Simulation summary

compound & system & theory & remark & minimum Xe ion energy to give the threshold recoil (for any lasting damage) [eV] & minimum electron energy to give the threshold recoil (for any lasting damage) [keV] \\
\hline
WSe$_{2}$ & tungsten recoil atom, 2H stacking, CN = 6 (Se), 150-atom cell, 0 K, cell parameters from r2SCAN+rVV10, launched about 3° from a bond line, towards the bonded atom, 3° off the nearest bond, 131° to c, miss distance 0.1 Å from the Se atom 2.5 Å in front & r2SCAN molecular dynamics & not checked against measurements; from the kinematics of one head-on collision with a free atom & 16.9 & 779 \\